First-principles data

* CaF2-type PtAl₂(111) slab: the study of adsorption in BEEF-vdW (on RPBE's structures) Bayesian error estimate σ for the adsorption energy of hydrogen (BEEF-vdW) 0.10 eV, standard deviation σ_BEEF of the binding energy of adsorbed CO 0.29 eV, BEEF-vdW ensemble uncertainty in the adsorption energy difference between H and CO 0.22 eV
* Ti3NbGaGe7 in Pmm2, (001) surface: the study of adsorption in BEEF-vdW (on RPBE's structures) Bayesian error estimate σ for the adsorption energy of hydrogen (BEEF-vdW) 0.08 eV, Bayesian error estimate σ for the adsorption energy of nitrogen (BEEF-vdW) 0.35 eV, BEEF-vdW error estimate for the adsorption energy of hydrogen relative to that of nitrogen 0.31 eV